We ran r2SCAN on Ag-site Ni (Ni_Ag) in Ag₃Na₂KP₂ (space group R3̄m) (1 of 12 replaced) and found that its unit-cell edge length a is 5.639 Å, its c is 19.86 Å, its avg. dopant–NN distance (2 neighbors) is 2.216 Å and its relative variation of the volume per atom is -1.617 %.